compound; symmetry; case; method; remark; result
MgO; -; pair made of the O vacancy and B substituting for Mg, most stable geometry for each charge state; DD-r2SCAN; not checked against measurements; "lowest eigenvalue of the elastic dipole tensor in charge state +3, with the Fermi level at the VBM (positive for lattice expansion) 5.6 eV; second-largest principal value of the elastic dipole tensor Pij at q = +3 with the Fermi level at the valence band edge (positive sign for expansion) 10.6 eV; P1 in the +3 charge state for EF = Ev (elastic dipole principal values ordered P1 ≥ P2 ≥ P3, positive for dilatation of the crystal) 15.7 eV"
a-InZnO (In:Zn = 2:1); -; "In atom (with a share of the trapped electrons; neighbours O at 2.20, 2.21, 2.26 and 2.32 Å; nearest metal In at 3.08 Å; 5.86 Å from the defect) at interstitial H (charge -1; as a hydroxyl; nearest metals Zn at 2.6 Å, In at 2.7 Å, In at 2.8 Å, Zn at 2.9 Å and In at 3.1 Å)"; LAK ΔSCF on r2SCAN geometries; "not checked against measurements; a learned potential made the glass; it may ionize in a larger cell; metals trap two of the electrons, and in HSE06 such forms are almost never as stable as charge +1; without the cell's charged background, about 0.2 eV higher per unit of positive charge"; EB(In 3d) − ⟨EB(In 3d, defect-free film)⟩ -0.25 eV
substitutional Os on the W site in freestanding 2H-WSe2 monolayer; -; -; rev-vdW-DF2; such values missed their lab check; "(0/−) thermodynamic transition level above the valence band edge 1.69 eV; (0/−) thermodynamic transition level below the conduction band edge -0.09 eV; CTL (0/-1) w.r.t. vacuum -3.62 eV"
Ni; Fm-3m; Pt on Ni's site; RPBE; this method missed its lab check; "relaxation volume ΔV_rel 5.7 Å3; rate of change of formation energy with (111) in-plane biaxial tensile strain -91 meV/%; strain coefficient of the formation energy for uniaxial stress along [100], tension positive -18 meV/%"
gaseous WI6; -; name: tungsten hexaiodide; binary-encounter-Bethe (BEB) theory on Hartree-Fock orbitals with an ωB97M-V threshold; "not checked against measurements; Hartree-Fock's electronic state may differ from DFT's"; "total electron impact ionisation cross-section at 70 eV 35.1 Å²; total electron impact ionisation cross-section at 100 eV 32.0 Å²; total electron impact ionisation cross-section at 200 eV 23.3 Å²; total electron impact ionisation cross-section at 500 eV 12.8 Å²; total electron impact ionisation cross-section at 1000 eV 7.53 Å²"
InGaZnO4; #10; O vacancy, with an ordered cation distribution, O site with local environment 3 In + 1 Zn, mean neighbour distance 2.12 Å, net spin moment 1 μB when the charge is +1 and 0 μB when it is 0, in a metastable geometry when it is 0; HSE06 hybrid DFT; "one charge is never the lowest (negative U); such energies were too low in their lab check"; "optical ionization energy (vertical) for electron detrapping from charge 0 1.78 eV; vertical transition energy for radiative hole capture, initial charge state 0 1.24 eV"
adsorbate-free Si(100) with buckled Si-Si dimers in a p(2×2) arrangement; -; "surface Si atom (bonded to 3 Si, and to Al of the adsorbate; 0.1 Å below the adsorbate-free surface's top heavy atom; one of 2 alike) beside reacted AlEt3 (split into C4H10Al (on Si) and C2H5 (on Si)), at a coverage of 0.85/nm²"; PBEsol ΔSCF on r2SCAN+rVV10 geometries; "its lab check passed, but had no case like this; other products may be lower"; "Si 2p3/2 XPS peak position on a binding-energy scale zeroed at the adsorbate-free surface's vacuum level and calibrated with one measured line 103.82 eV; EB(Si 2p3/2) − EB(substrate Si 2p3/2) -0.52 eV"
amorphous HfO2 with 6.7 OH per nm²; -; "reaction O-H* + Hf(NEtMe)4 → O-Hf(NEtMe)3* + HNEtMe (Hf(NEtMe)4 = tetrakis(ethylmethylamido)hafnium) at a full inhibitor layer of acetylacetone (enol) (bound by Hacac + OH* → C5H7O2* + H2O; 3.3 per nm²), less one molecule per cell,, 1.19 nm² cell, gas at 10 Pa"; transition-state theory on ωB97M-V//r2SCAN+rVV10; "not checked against measurements; crowded by its periodic images; one patch of a glass that a learned potential made; with estimated vibrations"; "common logarithm of the net per-site reaction rate in s⁻¹ at 150 °C, competition from other reactions ignored -14.4; common logarithm of the net per-site reaction rate in s⁻¹ at 250 °C, competition from other reactions ignored -13.1; common logarithm of the net per-site reaction rate in s⁻¹ at 350 °C, competition from other reactions ignored -12.4"